{"compound": "CsRbPtCl6", "space_group": "F-43m", "method": "GW (G0W0 from PBE)", "calculated smallest direct gap [eV]": 4.262}